Simulation summary

Compound; Space group; Method; Nearest-neighbour spacing d(B–B) [Å]; Fe–B nearest-neighbor distance [Å]; Sc–B nearest-neighbor distance [Å]
ScFe4B2; No. 65; DFT (r2SCAN); 1.78; 2.12; 2.56